{"formula": "zinc blende Si0.5Ge0.5", "case": "Mn_i center, an ordered alloy, charge +2, spin 5/2, about Td symmetry, nucleus: Si with 4 Ge at 2.40 Å, 6.07 Å from the atom with the most spin, mean of 12 alike", "xc": "PBEsol on HSE06 geometries", "remark": "the isotropic part lacks core polarization", "²⁹Si a_iso [MHz]": -0.42, "anisotropic ²⁹Si hyperfine constant b (A∥ = a + 2b) [MHz]": -0.27}
{"formula": "4H-SiC", "sg": "P63mc, no. 186", "case": "Sc_Si–V_C center, 4H polytype, charge 0, spin 1/2, on the hexagonal site of C and the quasi-cubic site of Si, about Cs symmetry, nucleus: Si with 3 C at 1.86 to 1.88 Å, with the most spin", "xc": "PBEsol on HSE06 geometries", "remark": "the isotropic part lacks core polarization", "²⁹Si a_iso [MHz]": -177, "anisotropic ²⁹Si hyperfine constant b (A∥ = a + 2b) [MHz]": -35.7}
{"formula": "3C-GaP", "case": "Si_Ga–V_P center, charge +1, spin 1/2, about Cs symmetry, nucleus: Si with 3 P at 2.29 Å, part of the defect and with the most spin", "xc": "DD-PBE0 on HSE06 geometries", "remark": "this charge is never the stable one; the isotropic part lacks core polarization", "²⁹Si a_iso [MHz]": -579, "anisotropic ²⁹Si hyperfine constant b (A∥ = a + 2b) [MHz]": -35.4}
{"formula": "diamond cubic Si", "sg": "Fd-3m", "case": "Se on Si's site next to Zn on Si's site, charge +1, spin 1/2, about Cs symmetry, nucleus: Si with 1 Zn at 2.33 Å and 3 Si at 2.33 to 2.34 Å, 4.0 Å from the atom with the most spin", "xc": "DD-PBE0 on HSE06 geometries", "remark": "probably depends on the cell's size; rough, as it's sensitive to the k-mesh; the isotropic part lacks core polarization", "²⁹Si a_iso [MHz]": 7.97, "anisotropic ²⁹Si hyperfine constant b (A∥ = a + 2b) [MHz]": -1.31}
{"formula": "α-quartz SiO2", "case": "Hf_Si–Zr_Si center, charge +1, spin 1/2, about C1 symmetry, nucleus: Si with 4 O at 1.61 Å, 4.21 Å from the atom with the most spin", "xc": "DD-PBE0 on HSE06 geometries", "remark": "the isotropic part lacks core polarization", "²⁹Si a_iso [MHz]": -0.71, "anisotropic ²⁹Si hyperfine constant b (A∥ = a + 2b) [MHz]": -0.24}
{"formula": "A-La2O3", "case": "Ge_La–Si_La center, charge -1, spin 1/2, about C1 symmetry, nucleus: Si with 4 O at 1.62 to 1.68 Å and 1 La at 3.22 Å, part of the defect, 4.25 Å from the atom with the most spin", "xc": "r2SCAN on HSE06 geometries", "remark": "this charge is never the stable one; the isotropic part lacks core polarization", "²⁹Si a_iso [MHz]": -5.66, "anisotropic ²⁹Si hyperfine constant b (A∥ = a + 2b) [MHz]": -0.33}
{"formula": "sinoite (Si2N2O)", "case": "C_N–C_N center, charge -1, spin 1/2, about C1 symmetry, nucleus: Si with 1 O at 1.64 Å, 2 N at 1.74 to 1.75 Å and 1 C at 1.76 Å, 4.47 Å from the atom with the most spin", "xc": "PBEsol on HSE06 geometries", "remark": "the isotropic part lacks core polarization", "²⁹Si a_iso [MHz]": -15.1, "anisotropic ²⁹Si hyperfine constant b (A∥ = a + 2b) [MHz]": -2.92}
{"formula": "β-Si3N4", "case": "Ag_Si center, charge +1, spin 2, about Cs symmetry, nucleus: Si with 4 N at 1.71 to 1.76 Å, 1.76 Å from the atom with the most spin, the lower in axial coupling's size of 2 such", "xc": "DD-PBE0 on HSE06 geometries", "remark": "the ground state is unsure; the isotropic part lacks core polarization", "²⁹Si a_iso [MHz]": 7.39, "anisotropic ²⁹Si hyperfine constant b (A∥ = a + 2b) [MHz]": -0.20}
{"formula": "monoclinic HfO2", "sg": "P21/c", "case": "In on Hf's site next to Si on Hf's site, charge 0, spin 1/2, about C1 symmetry, nucleus: Si with 5 O at 1.67 to 1.84 Å, part of the defect, 1.73 Å from the atom with the most spin", "xc": "DD-PBE0 on HSE06 geometries", "remark": "a lower, rearranged state exists; the isotropic part lacks core polarization", "²⁹Si a_iso [MHz]": 19.9, "anisotropic ²⁹Si hyperfine constant b (A∥ = a + 2b) [MHz]": -0.48}
{"formula": "cubic Y2O3", "sg": "Ia-3, no. 206", "case": "Si_Y–V_O center, charge 0, spin 1/2, on the Y site with 6 O at a mean 2.28 Å, about C1 symmetry, nucleus: Si with 2 O at 1.68 to 1.69 Å, part of the defect and with the most spin", "xc": "PBEsol on HSE06 geometries", "remark": "this charge is never the stable one; the isotropic part lacks core polarization", "²⁹Si a_iso [MHz]": 19.0, "anisotropic ²⁹Si hyperfine constant b (A∥ = a + 2b) [MHz]": -40.9}
{"formula": "wurtzite AlN", "case": "Hf_Al–Si_Al center, charge -1, spin 1/2, about Cs symmetry, nucleus: Si with 3 N at 1.85 to 1.87 Å and 1 Hf at 2.58 Å, part of the defect, 2.58 Å from the atom with the most spin", "xc": "HSE06", "remark": "the isotropic part lacks core polarization", "²⁹Si a_iso [MHz]": 126, "anisotropic ²⁹Si hyperfine constant b (A∥ = a + 2b) [MHz]": -10.8}
{"formula": "HfSiO4", "sg": "I41/amd", "case": "Al on Si's site next to Y on Hf's site, charge -1, spin 1/2, about Cs symmetry, nucleus: Si with 4 O at 1.62 to 1.63 Å, 3.49 Å from the atom with the most spin, mean of 2 alike", "xc": "HSE06", "remark": "the isotropic part lacks core polarization", "²⁹Si a_iso [MHz]": 1.21, "anisotropic ²⁹Si hyperfine constant b (A∥ = a + 2b) [MHz]": -0.33}